Computed values

Task: estimate the r2SCAN result for Heusler AuAgZn2 (same cell size and shape as AuCuZn2).
Answer: density of states within about 0.2 eV of the Fermi level 0.219 states/eV per atom and mean Fermi velocity 15.12 10⁵ m/s

Q: What does vdW-DF give for trigonal TaMoS3Se [P3m1, #156] (remark: doubtful: it includes the strain energy of another functional's geometry)?
A: The energy of formation is -1.1 eV per atom.

Q: What does PBE give for IrAl [Pm-3m] (on the lattice of FeAl) (remark: without LO-TO splitting)?
A: The top optical phonon is 378 cm⁻¹.

Q: What does EAM (force field) give for hexagonal AgAl [P-6m2, #187] (remark: doubtful: it relaxed to a cell whose proportions differ from the given one's by over 8%; without LO-TO splitting)?
A: The top optical phonon is 247 cm⁻¹.